LAK with a full core hole on r²SCAN geometries gives an O atom (neighbours Ga at 1.83 Å (which has 4 O), Ga at 1.84 Å (4 O), Zn at 1.99 Å (4 O)) in a-InGaZnO4 at a low density of 4.75 g/cm³ (quenched sample no. 1, free of defects, convolved with a 1 eV broadening function, energies calibrated on the observed peak of ZnO) (remark: such values missed their lab check; a learned potential made the glass) an O K-edge XANES onset energy at σ = 0.25 Mb of 532.49 eV, an O K-edge absorption centroid position in the 528–548 eV window of 538.67 eV and a photon energy hν of the single maximum in the O K-edge photoabsorption cross-section of 534.6 eV.